| Compound | Space group | System | Method | V/N [A^3/atom] |
|---|---|---|---|---|
| inverse Heusler CoMn₂Ge | - | -2.25% (001) biaxial strain | SevenNet-0 (machine-learned potential) | 11.7 |
| Al₂YLaO₆ | P4/mmm | - | mBEEF | 10.4 |
| Nb4W5 | P-3m1 | - | PET-OMAD-S (machine-learned potential) | 16.5 |
| Sc₂LuLa₃O₉ | P3m1 | -2% (0001) biaxial strain | DFT (PBEsol) | 13.5 |